Compound, Space group, Case, Functional, Remark, Result
HgZnS2, P3m1, -, Stillinger-Weber (force field), -, elastic constant C44 22.92 GPa
tetragonal PtPb3Se3Te, "P4/mmm, tetragonal", -, LAK, -, density of states N(E) averaged over approximately EF ± 0.2 eV 0.281 states/eV per atom
HfTaSSe3, P3m1, -, PBE+D3(BJ), -, ρ_calc 7.980 g/cm^3; mean nearest-neighbour distance 2.587 Å; lattice parameter a 3.545 Å; cell parameter along the c axis 12.02 Å; mean bond length between the Ta site and its 6 nearest neighbours 2.559 Å
tetragonal Bi2OTeCl2, "P-4m2, tetragonal", -, PBEsol, -, calculated Eg (direct) 0.833 eV
trigonal potassium fluorogermanate, -, constrained to the K2IrF6 lattice, HSE03, -, calculated VBM–CBM gap 8.20 eV
RbNaLi2O2, Pmn21, +2.4% uniaxial strain along [001], PBE+D4, -, conduction-band effective mass 0.46 m0
monoclinic Mg5ZnO6, "P2/m, monoclinic", -, PBE, -, cell volume per atom 9.7 Å3/atom
orthorhombic TaTiN2, "Imm2, orthorhombic", "Imm2 site ordering, fraction of unlike pairs = 75%", PBE, -, ρ_calc 10.27 g/cm^3; mean nearest-neighbour distance 2.190 Å
defect antifluorite Li6CoO4, -, -, PBE, -, mh* (harmonic average over directions) 4.358 m0; largest local magnetic moment (spin contribution) 2.443 μ_B
trigonal La2YLuO6, "P3m1, trigonal", -, MACE-MPA-0 (machine-learned potential), without LO-TO splitting, maximum zone-center phonon frequency (no LO-TO splitting) 569 cm-1
tetragonal Si2GeC, "P-4m2, tetragonal", -1.6% [110] uniaxial strain, PBEsol, -, lattice parameter a 3.404 Å; cell parameter along the c axis 5.145 Å; ρ_calc 3.922 g/cm^3; mean nearest-neighbour distance 2.058 Å; minimum first-shell distance around Ge 2.325 Å; longest Ge–neighbour distance in the first coordination sphere 2.325 Å
SrTaNb2C6, Cm, -3.6% biaxial strain in the (010) plane, r2SCAN, -, calculated VBM–CBM gap 0.00 eV